Calculated properties

compound; symmetry; case; functional; remark; result
an extra Mo atom in amorphous MgAl2O4; -; charge +3, Fermi level at mid-gap, mean over cells' lowest sites; r2SCAN+rVV10 on r2SCAN geometries; "not checked against measurements; a learned potential made the glass"; "insertion energy relative to bulk Mo 2.83 eV; solution energy relative to a free molybdenum atom -3.15 eV"
SiO2 on biaxially strained Si0.75Ge0.25(110) (in-plane lattice constant of Si); -; Si dangling bond (backed by three Si, a centre of the Pb family) near the interface, 0.7 Å into the Si0.75Ge0.25 from interface 2, total charge 0, reaction: Si-H + H′2 → Si-H′ + HH′; HSE06 + transition-state theory with a kT/h prefactor; "one path at one site in one model; this method missed its lab check"; "decadic logarithm of the forward rate constant in 1/s, corrected for zero-point energy, at 125 °C -17.2; decadic logarithm of the forward rate constant in 1/s, corrected for zero-point energy, at 400 °C -4.6; base-10 logarithm of the reverse rate constant (s⁻¹) including zero-point energy at 125 °C -17.1; base-10 logarithm of the reverse rate constant (s⁻¹) including zero-point energy at 400 °C -4.6"
α-cristobalite SiO2(101) with 4.9 single silanols per nm²; -; "band of the rock of CH3 bonded to N (the highest in wavenumber of 3 such; 3 modes per cell) at the reacting site after the step O-SiMe3* + Sn(NMe2)4 → O-Sn(NMe2)3* + SiMe3(NMe2) (earlier: SiMe3(NMe2) binds at O-H and loses NMe2 as HNMe2), 1.6 nm² cell"; PBEsol; "such values missed their lab check in r2SCAN+rVV10; the product may have lower forms"; harmonic band position averaged over modes with intensities as weights 1209 1/cm
Nb_Si in Mo3Si(110) (Si termination, depth 3.2 Å); -; -; rev-vdW-DF2; this method missed its lab check on pure metals; reaction energy ΔE for host + Nb(s) → Nb-substituted host + Si(s) 1.91 eV
gaseous BCl(NH2); -; name: amidochloroboron; binary-encounter-Bethe (BEB) theory on G0W0 levels//ωB97X-D3(BJ); not checked against measurements; "⟨σ_ion v⟩ for Maxwellian electrons at kT_e = 2 eV 2.7e-16 m³/s; ⟨σ_ion v⟩ for Maxwellian electrons at kT_e = 3 eV 1.9e-15 m³/s; ⟨σ_ion v⟩ for Maxwellian electrons at kT_e = 5 eV 1.2e-14 m³/s; ⟨σ_ion v⟩ for Maxwellian electrons at kT_e = 10 eV 5.8e-14 m³/s"
antipolar orthorhombic (Pbca) ZrO2 with In on 6.25% of the cation sites and compensating vacancies on 1.56% of the O sites; -; clamped to the polar phase's (001) plane at -2% biaxial strain, in its own lowest orientation, one quasi-random Zr30In2O63 cell; r²SCAN; not checked against measurements; energy relative to the polar orthorhombic Pca2_1 film -37.1 meV per formula unit
α-BeO; -; carbon substituting for beryllium (CBe), charge -4, C relaxed off the site, like an interstitial beside a vacancy; PBEsol (partly with r2SCAN force constants) + T-matrix; "not checked against measurements; the defect's scattering is probably a little low; a charged defect's resonance can depend on the cell's size"; frequency of the lowest phonon-scattering resonance, sharp or broad, determined from scattering phase shifts 5.4 THz
the aqueous cleavage of the Si-H bond of SiH2(SiH3)-H (a cluster model of silicon) by F⁻ with NH4⁺; -; 3 further explicit waters, etchant at 1 mol/L, its parts already together, associative path; DLPNO-CCSD(T)/CBS//B3LYP-D4 plus ωB97M-V/SMD solvation; this method missed its lab check; "ΔG of the reactant complex vs. separated reactants (25 °C) 32.8 kJ/mol; Gibbs energy of activation Δ‡G for TS1 measured from the isolated reactants (formation of the Si-F bond, 25 °C) 74.8 kJ/mol; ΔG(INT) vs. separated reactants (adduct, 25 °C) 71.2 kJ/mol; free energy of the Si–H cleavage/H-transfer transition state TS2 at 25 °C relative to the reactants at infinite separation 98.8 kJ/mol; ΔG of the product complex vs. separated reactants (25 °C) -10.9 kJ/mol"
Cl overlayer of adatoms on Al-terminated NiAl(100); -; 1.0 nm² cell; optB88-vdW//rev-vdW-DF2; not checked against measurements; "integral formation energy per adsorbate at 10.0 nm⁻², referred to gaseous Cl2 -2.60 eV; integral formation energy per adsorbate at 12.1 nm⁻², referred to gaseous Cl2 -2.21 eV"
cubic ScAl; Pm-3m, cubic; vacancy-mediated gallium diffusion, starting from Ga on Sc's site and a vacancy of Sc, whose lowest pair has Ga moved to Al's site; r²SCAN; -; "Bader charge on Ga in the most stable configuration -1.30 e; local magnetic moment on Ga in the most stable configuration 0 μ_B; ground-state relaxation volume -17.6 Å3; minimum Ga-Al distance in the ground state 2.83 Å; minimum Ga-Sc distance in the ground state 2.84 Å"
(111) face of bare aluminum; -; ordered monolayer of the phosphonic acid C7H9O3P (R-PO(OH)2 → RPO3H* + ½ H2, R = benzyl), 4.84 molecules per nm², 2 per cell; r2SCAN+rVV10 on rev-vdW-DF2 geometries; "this kind of calculation missed its lab check; such changes were mostly too negative; a thicker slab binds a little more weakly"; work function change upon coating -1.80 eV
amorphous mixed oxide of indium, gallium and zinc in the atomic proportions 2:1:2; -; O atom (bonded to 3 In and 1 Ga at 1.89 to 2.35 Å), defect-free, quenched sample 5; LAK on r2SCAN geometries; "such values missed their lab check; a learned potential made the glass"; ¹⁷O quadrupole coupling C_Q (eQV_zz/h) 2.87 MHz